Computed values

Formula, Space group, Case, Functional, Remark, Surface energy [J/m2]
Sc7NiI12 (10-10), R-3, -, r2SCAN+rVV10, -, 0.2
Mo7CrTlRb7Sb8O48 (11-1), Cm, spin-paired calculation, DFT (r2SCAN), may be polar, 0.8
ordered K1.5Na0.5SnS3 (010), C2/m, -, r2SCAN+rVV10, -, 0.4
Ga5CoU (112), P4/mmm, -, DFT (r2SCAN), -, 1.4
CsRbC2O4, Pmc21, (102) surface, r2SCAN+rVV10, -, 0.3
Al7Ag2Ca3 (0001), R-3m, -, DFT (r2SCAN), -, 1.0
MgSc3N (310), Pm-3m, -, r2SCAN+rVV10, -, 1.7
AlRe5WV3 (107), I4/mmm, -, DFT (r2SCAN), -, 3.6